Q: What does AM05 give for In5GaAl2P6Sb2 in Pm, monoclinic?
A: The mixing energy relative to In3AlP3Sb and Ga3AlP3Sb in the R3m structure is 15.90 meV per atom.